When the reaction GeH3SiH3(g) → GeH3* + SiH3* (dissociative adsorption) at neighbouring atoms of two dimers in one row (bare Si and bare Si) on otherwise H-covered Si(001) with a (2×1) reconstruction (slab model with a 2.36 nm² lateral cell) is calculated with rev-vdW-DF2//r²SCAN+rVV10 (remark: r2SCAN+rVV10 missed its lab check on barriers; other bonds change too; the product isn't quite the equation's), the reverse barrier is 1.13 eV.

We ran rev-vdW-DF2//r²SCAN+rVV10 on the reaction O-Zr(NEtMe)3* → O-Zr(NEtMe)(NMeCHMe)* + HNEtMe (hydrogen transfer between ligands; following O-H* + Zr(NEtMe)4 → O-Zr(NEtMe)3* + HNEtMe; the grafted Zr is bonded to one O and one OH of the surface) on α-cristobalite SiO2(101) with 4.9 single silanols per nm² (1.63 nm² cell) (remark: not checked against measurements; other bonds change too) and found that its ΔE‡_rev (adsorbed products → TS) is 0.82 eV and its maximum rise in energy from any state to a later one on the full reaction and desorption profile is 1.63 eV.